Simulation summary

Within GGA-PBEsol, hcp Ru Σ7 (21-30)[0001] symmetrical tilt grain boundary with Sc impurity (one solute atom per 0.61 nm²) (remark: only its sign in r2SCAN was checked against measurements; the host has moments that may be an artifact) is found to have a Rice-Wang strengthening energy per solute atom (positive = strengthening, negative = embrittling), solute in its most stable site on either fracture surface of -0.41 eV.
Within GGA-PBEsol, interstitial H at the Σ5 (310)[001] symmetric tilt grain boundary in CsCl-type NiAl (one solute atom per 0.78 nm²) (remark: not checked against measurements) is found to have a Rice-Wang strengthening energy per solute atom (positive = strengthening, negative = embrittling), solute in its most stable site on either fracture surface of -0.66 eV.
the Ru(0001)/Ti(0001) coincidence interface with a solute Co atom (one solute atom per 1.01 nm², matched at 16:13 surface cells, rotated by 13.9°, Ti strained by 2.2% and 2.2%) was studied in r²SCAN (remark: this method missed its lab check; an idealized interface, with no sites tried inside the Ti; the conductor would break within itself first), where its ΔW_sep per solute atom (Rice-Wang), solute on the Ti fracture surface, negative for embrittlement equals 0.53 eV and its change in work of separation per area for cleavage that leaves the solute on titanium equals 0.08 J/m^2.
Within r²SCAN, fcc Rh Σ9 (221)[1-10] symmetrical tilt grain boundary with Al impurity (one solute atom per 0.87 nm²) (remark: only its sign was checked against measurements; the host has moments that may be an artifact) is found to have a Rice-Wang strengthening energy per solute atom (positive = strengthening, negative = embrittling), solute in its most stable site on either fracture surface of -0.29 eV and a segregation-induced change in ideal work of fracture per unit area, solute at its most stable site on either fracture surface of -0.05 J/m^2.
Within GGA-PBEsol, Cl substituting for Si at the coincidence interface of tetragonal MoSi2(110) with Si-terminated 3C-SiC(111) (one solute atom per 0.71 nm², matched at 4:9 surface cells, rotated by 0.1°, SiC strained by -2% and -2.3%) (remark: the same calculation in r2SCAN missed its lab check; an idealized interface, with no sites tried inside the SiC; includes a transfer of charge that parted faces wouldn't have) is found to have a Rice-Wang change in work of separation per solute atom, solute on the SiC fracture surface (negative if embrittling) of -2.32 eV.
Within r²SCAN, S at the coincidence interface of Cu(111) with bcc Ta(110) (one solute atom per 0.78 nm², matched at 14:10 surface cells, rotated by 10.2°, Ta strained by 3.1% and -2.7%) (remark: this method missed its lab check; an idealized interface, with no sites tried inside the Ta; the conductor would break within itself first) is found to have a ΔW_sep per solute atom (Rice-Wang), solute on the Cu fracture surface, negative for embrittlement of -0.74 eV and a change in work of separation per area for cleavage that leaves the solute on copper of -0.15 J/m^2.
Within RPBE, Cl on the Sc site at the Σ11 (113)[1-10] symmetric tilt grain boundary in L1_2 Al3Sc (one solute atom per 1.11 nm²) (remark: not checked against measurements; a lower, rearranged form isn't counted) is found to have a Rice-Wang strengthening energy per solute atom (positive = strengthening, negative = embrittling), solute in its most stable site on either fracture surface of -2.53 eV.
Within GGA-PBEsol, Cl at the Mo(110)/TaN(0001) coincidence interface with Ta-terminated WC-type TaN (one solute atom per 1.05 nm², matched at 15:14 surface cells, rotated by 0.4°, TaN strained by 1.4% and -0.7%) (remark: the same calculation in r2SCAN missed its lab check; an idealized interface, with no sites tried inside the TaN) is found to have a Rice-Wang change in work of separation per solute atom, solute on the TaN fracture surface (negative if embrittling) of -6.02 eV.